Calculated properties

near-interface O vacancy in SiO2/4H-SiC(1-100), layer: amorphous SiO2, distance from interface 1: 0.4 Å, bonded atoms: 2 Si / r²SCAN (remark: one site in one model; shallow levels aren't counted; its rebonding leaves an atom further out short of a bond; involves a charge that breaks a bond of the interface's own) / stable charge state at the VBM of 4H-SiC: 0.00 e / equilibrium defect charge with E_F aligned to the bottom of the conduction band of 4H-SiC: -1 e